Calculated properties

When the 180-degree domain wall lying in (110) in ferroelectric Pca21 ZrO₂ (with the tetragonal pattern kept and the polar layers shifted by half a cell) is calculated with HSE06 on r2SCAN+rVV10 geometries (remark: not checked against measurements), the wall energy is 292 mJ/m² and the barrier for the whole wall to move one step (with oxygen staying in its cation tetrahedron) is 14.1 mJ/m².